Relaxed structures from a DFT study of randomly placed Rh atoms on Co sites in CoSi2 (Fm-3m); 2.9 per 100 lattice sites, or 9% of the Co sites

They can include metastable forms, forms that only their symmetry keeps from distorting, and reference structures, such as a clean host or a free molecule. Many lattices were held, and may come from another functional. Learned potentials proposed many of the starting structures, and made any amorphous part.

A periodic cell (63 Co, 6 Rh and 138 Si atoms), relaxed in PBEsol with the lattice free:
207
Lattice="5.3331 -8.0213 8.0521 -10.651 -8.0064 -2.6792 7.9782 -7.9986 -10.6993" pbc="T T T"
Si -1.411 -14.604 -12.044
Rh -0.026 -16.017 -10.674
Co -2.695 -13.317 -10.671
Co 2.634 -13.308 -10.656
Co 5.324 -10.656 -10.674
Co 7.951 -8.014 -10.648
Si -1.41 -17.415 -9.267
Si 1.363 -17.411 -9.284
Si -4.008 -14.677 -9.336
Si -1.412 -14.608 -9.271
Si 1.355 -14.613 -9.27
Si 3.932 -14.619 -9.288
Si -1.341 -11.999 -9.334
Si 1.306 -11.982 -9.315
Si 3.995 -11.985 -9.333
Si 6.65 -12 -9.349
Si 3.991 -9.33 -9.328
Si 6.637 -9.346 -9.311
Co -0.017 -18.699 -7.984
Co -2.687 -16.012 -7.987
Co 2.635 -16.019 -7.985
Co -5.336 -13.34 -8.021
Co -0.021 -13.327 -7.978
Co 5.323 -13.325 -8.005
Co -2.675 -10.668 -8.02
Co 2.662 -10.666 -7.997
Co 7.966 -10.698 -7.987
Co 5.321 -8.007 -7.983
Si 3.933 -17.405 -6.706
Si -1.348 -17.348 -6.654
Si -4.014 -14.668 -6.674
Si -1.338 -14.688 -6.657
Si 3.936 -14.619 -6.707
Si 6.72 -14.622 -6.717
Si -6.668 -12.007 -6.708
Si -3.991 -12.018 -6.691
Si -1.353 -11.991 -6.669
Si 1.329 -11.998 -6.666
Si 3.987 -11.994 -6.658
Si 9.309 -12.024 -6.662
Si -4.004 -9.334 -6.708
Si -1.328 -9.343 -6.697
Si 1.325 -9.328 -6.679
Si 3.999 -9.348 -6.662
Si 6.638 -9.344 -6.653
Si 3.983 -6.661 -6.676
Si 1.263 -19.982 -6.587
Si 4.04 -19.967 -6.594
Si 1.31 -17.355 -6.643
Si 1.305 -14.67 -6.647
Si 6.652 -12.016 -6.643
Co -5.325 -10.686 -5.369
Co -0.005 -10.665 -5.35
Co -2.669 -8.008 -5.38
Co 2.669 -8.007 -5.351
Co 2.642 -18.685 -5.297
Co -0.008 -16.018 -5.325
Rh 5.332 -16.015 -5.32
Co -2.667 -13.348 -5.345
Co 2.65 -13.331 -5.327
Co 8.005 -13.346 -5.314
Co 5.323 -10.684 -5.319
Si -4.055 -6.719 -4.103
Si -1.262 -6.728 -4.094
Si 1.313 -20.026 -3.966
Si 6.654 -19.998 -3.955
Si -1.334 -17.36 -3.998
Si 1.309 -17.341 -3.972
Si 9.331 -17.35 -3.974
Si -3.996 -14.687 -4.023
Si -1.339 -14.675 -4.008
Si 1.327 -14.687 -3.996
Si 9.319 -14.689 -3.976
Si -6.657 -12.028 -4.038
Si -4.001 -12.015 -4.03
Si -1.324 -12.018 -4.024
Si 1.322 -11.994 -4.008
Si 4.002 -12.016 -3.99
Si 6.652 -12.009 -3.984
Si 9.314 -12.025 -3.963
Si -6.624 -9.412 -3.986
Si 1.358 -9.359 -4.025
Si 6.651 -9.351 -3.982
Si -3.991 -9.347 -4.046
Si -1.333 -9.334 -4.035
Si 3.99 -9.337 -4.005
Si 1.344 -6.662 -4.04
Si 3.998 -6.678 -4.013
Si 1.338 -4.006 -4.033
Si 3.977 -20.003 -3.943
Si 3.938 -17.403 -3.907
Si 6.712 -17.402 -3.904
Si 11.919 -14.742 -3.91
Si 3.928 -14.619 -3.926
Si 6.728 -14.633 -3.91
Co -2.665 -16.019 -2.683
Co -5.333 -13.348 -2.697
Co 0.006 -13.343 -2.685
Co -7.996 -10.714 -2.682
Co -2.662 -10.672 -2.711
Co 2.674 -10.685 -2.672
Co -5.343 -8.012 -2.701
Co 0.041 -8.018 -2.709
Co 5.318 -8.008 -2.669
Rh -2.663 -5.331 -2.692
Co 2.66 -5.332 -2.699
Co -0.013 -18.684 -2.65
Co 5.321 -18.687 -2.608
Co 2.648 -16.011 -2.635
Co 8.01 -16.026 -2.618
Co 10.629 -13.364 -2.612
Co 5.331 -13.346 -2.638
Co 7.984 -10.682 -2.649
Si -4.001 -14.682 -1.383
Si -1.313 -14.695 -1.367
Si -3.993 -12.015 -1.378
Si -1.317 -12 -1.373
Si -9.382 -9.429 -1.366
Si -6.624 -9.409 -1.394
Si -4.044 -9.399 -1.407
Si -1.257 -9.402 -1.415
Si 1.35 -9.348 -1.351
Si 1.362 -6.671 -1.355
Si 3.99 -6.667 -1.355
Si -6.626 -6.616 -1.364
Si 1.336 -4.009 -1.363
Si 1.309 -20.007 -1.296
Si 1.334 -17.365 -1.316
Si 6.669 -17.357 -1.283
Si -1.342 -17.345 -1.338
Si 3.982 -17.345 -1.292
Si 1.324 -14.667 -1.328
Si 4.003 -14.69 -1.307
Si 6.659 -14.686 -1.3
Si 9.325 -14.703 -1.275
Si 11.958 -14.684 -1.264
Si -6.662 -12.038 -1.347
Si 1.35 -12.027 -1.345
Si 3.991 -12.012 -1.327
Si 6.669 -12.021 -1.312
Si 9.304 -12.01 -1.3
Si 4.004 -9.352 -1.341
Si 6.648 -9.342 -1.334
Si -4.116 -6.667 -1.325
Si -1.187 -6.677 -1.35
Si -4.044 -3.941 -1.262
Si -1.27 -3.943 -1.276
Si 1.273 -1.388 -1.276
Co -2.642 -13.335 -0.069
Co 0.008 -16.021 -0.007
Co 5.331 -16.022 0.026
Co 2.669 -13.352 0.012
Co 7.993 -13.359 0.028
Co -5.33 -10.697 -0.011
Co 0.025 -10.69 -0.017
Co 5.326 -10.685 -0.003
Rh -2.651 -8.02 0.015
Co 2.666 -8.006 -0.026
Co 0.034 -5.328 0.005
Si -3.988 -14.683 1.169
Si -1.271 -17.419 1.283
Si 1.34 -14.688 1.333
Si 3.997 -14.683 1.343
Si -1.282 -14.623 1.257
Si -6.72 -11.98 1.291
Si -3.924 -11.981 1.264
Si -1.32 -12.02 1.307
Si 1.344 -12.011 1.329
Si 4.005 -12.018 1.333
Si 6.656 -12.016 1.333
Si 6.667 -9.361 1.319
Si 1.355 -9.343 1.316
Si 3.985 -9.348 1.305
Si 1.352 -6.682 1.328
Si 3.989 -6.677 1.313
Si 6.675 -14.7 1.357
Si 9.327 -12.032 1.358
Si -4.048 -9.404 1.402
Si -1.245 -9.408 1.395
Si -1.254 -6.615 1.4
Si 1.335 -4.018 1.362
Co 5.31 -8.028 2.627
Rh -2.671 -16.013 2.679
Rh -5.317 -13.366 2.687
Co 5.344 -13.352 2.666
Co -0.009 -13.337 2.663
Co -2.645 -10.703 2.682
Co 2.671 -10.666 2.661
Co 7.99 -10.695 2.668
Co 0.045 -8.012 2.683
Co 2.655 -5.354 2.678
Si 6.598 -9.402 3.938
Si -1.323 -12.014 4.042
Si 1.289 -11.954 3.953
Si 4.055 -11.961 3.95
Si -1.256 -9.399 3.975
Si 1.351 -9.349 4.033
Si 3.997 -9.348 4.012
Si 1.351 -6.684 4.041
Si 3.942 -6.748 3.954
Si -1.29 -14.614 4.081
Si -3.992 -14.692 4.19
Co -2.65 -13.318 5.419
Co 0.016 -10.683 5.381
Co 5.329 -10.675 5.36
Co 2.67 -8.03 5.375
Si 3.993 -9.351 6.72

A periodic cell (63 Co, 6 Rh and 138 Si atoms), relaxed in PBEsol with the lattice free:
207
Lattice="8.0249 8.0336 -5.3488 -10.6856 8.0248 -2.6663 -0.0061 8.0207 13.3434" pbc="T T T"
Si -4.067 14.798 -6.726
Si -1.282 14.793 -6.735
Co 0.017 10.681 -5.324
Rh -2.662 13.383 -5.335
Si 4.01 6.697 -4
Si -1.298 9.341 -3.988
Si -3.913 9.378 -4.042
Si 1.354 9.352 -3.989
Si 3.997 9.388 -4.005
Si 6.687 9.391 -4
Si -3.983 11.905 -3.966
Si -6.741 11.984 -4.032
Si 1.345 12.043 -3.985
Si 4.015 12.038 -3.983
Si 1.35 14.731 -3.983
Si -3.999 14.88 -3.994
Si -1.26 11.975 -3.93
Si -1.274 14.796 -3.923
Co 2.67 5.366 -2.652
Rh -5.337 8.009 -2.66
Co 0.022 8.016 -2.653
Co 5.326 8.079 -2.676
Co -8.057 10.699 -2.655
Co 2.667 10.71 -2.666
Co 0.017 13.389 -2.65
Co -2.618 10.663 -2.628
Rh -5.336 13.386 -2.646
Co -2.647 16.114 -2.643
Si 3.949 6.778 -1.376
Si -1.33 4.01 -1.317
Si 1.315 4.022 -1.324
Si -3.947 4.069 -1.265
Si -6.738 6.633 -1.251
Si -3.934 6.629 -1.254
Si -1.316 6.692 -1.323
Si 1.333 6.69 -1.31
Si -1.3 9.336 -1.301
Si -9.375 9.371 -1.31
Si -6.737 9.417 -1.267
Si 1.336 9.379 -1.329
Si 3.993 9.389 -1.323
Si 6.682 9.409 -1.33
Si -6.745 11.987 -1.266
Si -3.93 11.978 -1.266
Si -1.307 12.049 -1.316
Si 1.343 12.042 -1.325
Si 4.01 12.047 -1.338
Si -1.318 14.732 -1.325
Si 1.359 14.727 -1.334
Si -3.928 14.801 -1.271
Si -4.018 17.418 -1.331
Si -1.305 17.424 -1.33
Si -3.938 9.397 -1.246
Co -0.017 0.019 0
Co -2.667 2.68 0.025
Co -5.346 5.352 0.045
Co -0.003 5.35 0.013
Co -8.019 8.042 0.028
Co -2.65 8.011 0.037
Co 2.651 8.054 0.014
Co -5.338 10.7 0.029
Co 0.008 10.709 0.009
Co 5.337 10.713 -0.001
Co -2.649 13.387 0.004
Co 2.681 13.381 -0.012
Co -5.344 16.068 0.008
Co 0.022 16.065 -0.017
Co -2.671 18.741 -0.019
Si 1.313 4.019 1.349
Si 1.323 6.695 1.338
Si -1.325 9.372 1.341
Si 1.323 9.373 1.343
Si 4.008 9.383 1.327
Si -9.357 12.044 1.348
Si -6.683 12.041 1.341
Si -3.991 12.045 1.338
Si -1.327 12.041 1.337
Si 1.348 12.049 1.319
Si 4.005 12.049 1.323
Si 6.678 12.051 1.32
Si -6.673 14.707 1.32
Si -4.006 14.715 1.324
Si -1.303 14.723 1.316
Si 1.345 14.715 1.31
Si 4.021 14.72 1.302
Si -3.99 17.398 1.308
Si -1.33 17.394 1.299
Si 1.351 17.401 1.301
Si -1.344 20.068 1.312
Si -1.336 4.021 1.352
Si -4.001 6.691 1.367
Si -1.335 6.672 1.357
Si 3.933 6.761 1.396
Si -9.348 9.391 1.351
Si -6.673 9.369 1.362
Si -4.001 9.355 1.356
Co -5.338 13.367 2.649
Co 0.017 13.38 2.648
Co 5.343 13.387 2.644
Co -2.645 16.048 2.628
Co 2.687 16.054 2.621
Co -0.005 18.73 2.628
Co -0.006 2.685 2.686
Co -2.677 5.343 2.685
Co 2.652 5.35 2.677
Co -5.339 8.029 2.681
Co -0.008 8.024 2.666
Co -8.007 10.715 2.676
Co -2.668 10.704 2.66
Co 2.671 10.713 2.654
Co -2.676 21.399 2.658
Si -6.683 17.391 3.843
Si -6.756 14.642 3.921
Si -3.923 14.647 3.918
Si 1.287 17.33 3.914
Si -3.947 17.438 3.902
Si -1.35 4.014 4.013
Si -4.011 6.684 4.008
Si -1.339 6.689 4
Si 1.304 6.673 3.991
Si -6.676 9.367 4.001
Si -4 9.369 3.996
Si -1.343 9.361 3.988
Si 1.333 9.368 3.968
Si 3.997 9.373 3.967
Si -9.367 12.032 3.995
Si -6.673 12.038 3.999
Si -4.004 12.027 3.987
Si -1.319 12.036 3.971
Si 1.34 12.044 3.977
Si 4.007 12.057 3.966
Si 6.686 12.058 3.965
Si -1.319 14.706 3.976
Si 1.349 14.723 3.965
Si 4.015 14.721 3.972
Si 6.679 14.71 3.981
Si -1.324 17.382 3.971
Si -4.003 20.071 3.981
Si -1.339 20.058 3.974
Co -0.018 5.345 5.336
Co -2.673 8.027 5.321
Co 2.648 8.007 5.284
Co -5.338 10.704 5.324
Co -0.001 10.699 5.3
Co 5.357 10.726 5.279
Co -8.04 13.362 5.323
Co -2.644 13.353 5.31
Co 2.674 13.405 5.296
Rh -5.336 16.03 5.31
Co 0.001 16.04 5.308
Co 5.358 16.046 5.32
Co -2.662 18.712 5.304
Rh 2.685 18.724 5.325
Co -0.009 21.393 5.328
Si 1.267 9.292 6.591
Si -4.005 9.362 6.645
Si -1.335 9.359 6.642
Si -6.687 12.021 6.641
Si -3.993 12.022 6.64
Si 1.278 12.109 6.58
Si 4.06 12.103 6.581
Si -1.316 14.704 6.641
Si -1.316 17.375 6.649
Si -4.055 20 6.601
Si -1.283 19.986 6.613
Si -1.356 6.682 6.657
Si 1.317 6.677 6.653
Si -1.323 12.029 6.65
Si -3.925 14.644 6.698
Si -9.383 14.689 6.656
Si -6.756 14.651 6.708
Si 1.342 14.714 6.655
Si 4.01 14.719 6.65
Si 6.684 14.718 6.653
Si 1.29 17.316 6.721
Si 4.074 17.324 6.732
Si -3.939 17.42 6.711
Si 1.294 20.107 6.736
Si -6.701 17.354 6.785
Co -0.021 8.006 7.988
Co -2.647 10.694 7.975
Rh 2.655 10.71 7.991
Co -5.336 13.356 7.974
Co -0.003 13.385 7.991
Co 5.344 13.385 7.992
Co -8.07 16.017 8.026
Co -2.625 16.039 7.994
Co 2.677 16.028 8.013
Co -5.344 18.7 8.022
Si -3.943 9.3 9.261
Si -1.341 9.355 9.33
Si -1.332 12.036 9.325
Si -6.741 12.073 9.271
Si -3.939 12.072 9.274
Si -6.74 14.641 9.286
Si -3.939 14.653 9.28
Si -1.31 14.709 9.348
Si 1.334 14.714 9.34
Si -6.77 17.418 9.321
Si 1.256 9.301 9.389
Si 1.267 12.1 9.402
Si 4.056 12.101 9.395
Si -9.392 14.697 9.354
Co -0.029 10.701 10.682
Co -2.647 13.372 10.677
Si -1.351 9.368 12.011
Si 1.298 9.36 12.016

A periodic cell (63 Co, 6 Rh and 138 Si atoms), relaxed in PBEsol with the lattice free:
207
Lattice="10.6783 -2.6827 8.0162 2.6578 13.3456 -0.0068 -5.3465 2.6685 13.3655" pbc="T T T"
Si 1.265 1.412 1.269
Si 1.327 4.01 1.331
Si 1.333 6.668 1.335
Si 1.328 9.311 1.329
Si 3.929 11.941 1.259
Rh 2.658 0.013 2.656
Co -0.017 2.691 2.681
Co 2.66 5.326 2.666
Co 5.317 7.986 2.662
Co 2.646 10.65 2.652
Si -1.344 1.345 4.013
Si 1.328 4.015 4.005
Si 4 3.996 3.985
Si 6.656 6.642 3.985
Si 1.321 6.667 3.989
Si 3.987 6.657 3.994
Si 1.312 9.331 3.997
Si 3.975 9.322 3.989
Si 6.603 9.27 4.04
Si 1.319 11.991 4.003
Si 3.917 11.951 4.046
Si 1.262 1.394 4.064
Si 4.069 1.397 4.064
Si 6.663 12.03 4.132
Co 2.674 2.68 5.345
Co 5.332 5.309 5.319
Co -0.012 5.354 5.328
Co 2.641 7.998 5.321
Co 8.008 7.961 5.335
Co -0.003 10.665 5.348
Co 5.296 10.67 5.345
Co 2.632 13.332 5.347
Co 5.362 0.036 5.38
Si -1.42 1.273 6.628
Si 1.382 1.282 6.634
Si -1.408 4.076 6.618
Si 1.374 4.062 6.62
Si 3.939 6.607 6.601
Si 6.716 6.584 6.627
Si 6.666 9.325 6.571
Si 9.407 9.261 6.644
Si 3.915 9.377 6.633
Si 6.754 -1.259 6.658
Si 4.002 1.35 6.702
Si 9.354 1.341 6.677
Si 6.695 1.358 6.705
Si 4.009 3.999 6.684
Si 6.671 3.987 6.675
Si 9.346 3.979 6.687
Si 9.349 6.63 6.687
Si -1.341 6.68 6.681
Si 1.32 6.675 6.674
Si 1.318 9.331 6.679
Si 1.304 12.002 6.689
Si 3.968 12.007 6.693
Si 6.613 12.061 6.653
Co 10.66 -2.678 8.011
Co 2.662 -0.005 8.029
Co 8.04 0.031 8.039
Rh -0.028 2.673 8.021
Co 5.336 2.673 8.023
Co 10.683 2.659 8.019
Co 2.663 5.337 8.015
Co 8.012 5.306 8.02
Co 0 7.996 8.013
Rh 5.318 7.98 8.036
Co 10.684 7.962 8.016
Co 2.638 10.682 8.026
Rh 8.028 10.671 8.032
Co -0.052 13.33 8.017
Si -1.345 9.322 9.342
Si 12.004 9.323 9.345
Si 1.297 12.001 9.349
Si 6.753 -1.266 9.425
Si 9.347 -1.341 9.36
Si -1.418 1.272 9.408
Si 1.378 1.285 9.415
Si 4.012 1.341 9.356
Si 6.675 1.349 9.359
Si 9.351 1.355 9.369
Si 4.008 3.998 9.351
Si 6.669 3.989 9.361
Si 9.341 3.98 9.353
Si -1.414 4.075 9.416
Si 1.379 4.061 9.413
Si 3.931 6.599 9.436
Si 6.733 6.592 9.427
Si 9.344 6.641 9.358
Si -1.345 6.687 9.352
Si 1.317 6.676 9.35
Si 1.311 9.328 9.354
Si 9.406 9.252 9.427
Si 3.924 9.392 9.422
Si -1.357 11.995 9.351
Si 3.98 12.003 9.355
Si 6.606 12.061 9.421
Si 6.674 9.325 9.499
Co 5.346 0.016 10.696
Co -2.703 2.677 10.698
Co 2.684 2.674 10.69
Co 8 2.672 10.696
Co 5.334 5.309 10.709
Co 10.669 5.312 10.68
Co -0.012 5.36 10.697
Co -2.679 8.009 10.682
Co 2.637 7.995 10.706
Co 8.026 7.97 10.733
Co -0.028 10.656 10.673
Co 5.315 10.681 10.724
Co 10.692 10.662 10.695
Co 2.64 13.331 10.684
Si -1.352 1.334 11.998
Si 1.335 1.335 12.001
Si 6.667 1.345 12.032
Si 9.325 1.333 12.02
Si 4.02 1.352 12.021
Si -4.025 4.013 12.022
Si -1.354 4.019 12.013
Si 1.341 4.019 12.01
Si 4.002 3.994 12.042
Si 6.672 3.991 12.04
Si 9.333 3.998 12.023
Si 6.671 6.64 12.042
Si 9.35 6.636 12.042
Si -1.351 6.684 12.022
Si 1.316 6.671 12.043
Si 3.991 6.655 12.028
Si -1.35 9.33 12.022
Si 1.294 9.323 12.014
Si 3.989 9.318 12.027
Si 6.666 9.326 12.04
Si 9.356 9.327 12.037
Si -1.363 11.981 12.007
Si 1.306 11.987 11.996
Si 3.974 12.012 12.01
Si 6.68 12.011 12.02
Si 9.333 12.001 12.013
Si -1.367 14.685 12.014
Co 0.008 2.688 13.305
Co -2.687 5.357 13.345
Co 5.331 7.974 13.346
Co 2.631 10.646 13.328
Co 8.018 10.665 13.343
Co -0.039 13.32 13.313
Co 5.345 13.366 13.318
Co 7.985 -0.004 13.351
Co 5.337 2.672 13.377
Co 2.663 5.333 13.361
Co 8.005 5.318 13.372
Co -0.023 8.001 13.368
Co -2.682 10.656 13.359
Si 3.996 12.001 14.546
Si 1.312 14.684 14.533
Si 1.39 1.403 14.617
Si -1.285 4.065 14.616
Si 3.931 9.264 14.627
Si 6.736 9.255 14.629
Si 1.25 11.94 14.619
Si 6.727 12.073 14.62
Si 4.007 1.343 14.698
Si 6.668 1.337 14.699
Si 1.337 4.004 14.686
Si 4.001 4.008 14.698
Si 6.661 4.005 14.705
Si 6.662 6.644 14.694
Si 9.345 6.646 14.695
Si -1.351 6.674 14.696
Si 1.322 6.664 14.684
Si 3.996 6.654 14.696
Si -1.361 9.324 14.694
Si 1.309 9.321 14.692
Si 9.332 9.312 14.689
Si -1.36 11.989 14.682
Si 9.324 12.006 14.693
Co 5.347 0.012 16.034
Co 2.669 2.676 16.033
Co 7.989 2.684 16.037
Co 0.003 5.335 16.017
Co 5.326 5.337 16.034
Co 2.648 7.984 16.022
Co 8.01 7.964 16.025
Rh 5.351 10.656 16.013
Rh 2.652 13.352 16.023
Si 4.012 1.345 17.37
Si 6.661 1.343 17.371
Si 1.394 1.398 17.44
Si 1.339 4.016 17.368
Si 4.001 4.007 17.373
Si 6.656 4.004 17.37
Si 6.666 6.647 17.369
Si 1.329 6.655 17.363
Si 3.99 6.654 17.367
Si 6.721 9.249 17.426
Si 3.953 9.251 17.414
Si 9.314 11.999 17.366
Si 6.724 12.067 17.426
Si 4.008 12.006 17.484
Co 5.332 2.674 18.705
Co 2.665 5.334 18.708
Co 5.333 7.967 18.719
Co 7.997 10.655 18.709
Co 5.358 13.36 18.734
Si 6.664 4.005 20.036
Si 6.667 6.644 20.044
Si 6.67 9.309 20.047
Si 4.017 1.355 20.061
Si 6.667 11.984 20.054
